{"compound": "LaZrAgN", "space_group": "Cmcm", "method": "OFR2", "remark": "doubtful: it includes the strain energy of another functional's geometry", "energy of formation [eV/atom]": -1.1}